Calculated properties

Within r²SCAN+rVV10, a single Pd adatom on bare θ-TaN(0001), ending in Ta (remark: this method missed its lab check on metal adatoms; the program warned about an electronic state; the slab's magnetism may be an artefact) is found to have an adsorption energy from the free atom (negative if bound) of -5.385 eV. Within scalar-relativistic r²SCAN, an isolated pair of neutral P and Au atoms (lowest electronic state found, spin-unrestricted) is found to have an expectation value of S² (2 Å apart) of 2.01. Within LAK on r²SCAN geometries, an O atom (bonded to 1 In and 3 Zn at 1.93 to 2.34 Å) in InGaZnO4 (amorphous, quench rate = 270 K/ps) (defect-free, quenched sample 6) (remark: such values missed their lab check; a learned potential made the glass) is found to have a quadrupole coupling C_Q of ¹⁷O of 2.56 MHz. Cu on N's site in free-standing monolayer h-BN was studied in DFT-HSE06 (remark: such sites, shapes and spins missed their lab check), where its net spin moment (charge +2) equals 0.0 μB, its distance from the Cu atom to its nearest neighbour, B (charge +2) equals 2.08 Å, its Bader charge of the Cu atom (charge +2) equals 0.13 e, its net spin moment (charge +1) equals 1 μB, its distance from the Cu atom to its nearest neighbour, B (charge +1) equals 2.00 Å and its Bader charge of the Cu atom (charge +1) equals -0.03 e.